Calculated properties

Q: What does HSE12s give for a (010)-oriented intermetallic SrCa3Zn surface in Cm (d_slab = 4.1 Å) (remark: doubtful)?
A: The N(E) within ~0.2 eV of EF is 0.869 states/eV per atom.

Q: What does optB88-vdW give for the (100) surface of HfAg3 in P4/nmm (9.6 Å film)?
A: The N(E) within ~0.2 eV of EF is 0.468 states/eV per atom.

Q: What does r²SCAN give for a (001) film of AuCuIn (about 14 Å thick (on the ordered crystal's own axes), with Al for the outermost In) (remark: doubtful)?
A: The N(E) within ~0.2 eV of EF is 0.325 states/eV per atom.

Task: estimate the WC result for a (001)-oriented bct Sn surface in I4/mmm (d_slab = 21.9 Å).
Answer: N(E) within ~0.2 eV of EF 0.516 states/eV per atom